Simulation summary

compound, system, functional, remark, ⟨E⟩ − E_VBM of the lowest minority-spin Mo d conduction-band level [eV], onset of the lowest minority-spin Mo d-derived states in the conduction band above the VBM [eV], "top of the lowest Mo d level for minority spin inside the conduction band, VBM-referenced [eV]", filling of the lowest minority-spin Mo d level in the conduction band [%], share on Mo of the lowest minority-spin Mo d level in the conduction band [%]
"molybdenum-doped rutile GeO2 (P42/mnm), 4.17% Ge-site substitution, 1.5×10²¹ cm⁻³", "neutral dopants in a periodic supercell, undoped r2SCAN lattice parameters, without SOC", r²SCAN, not checked against measurements, 3.58, 3.46, 3.70, 0.0, 78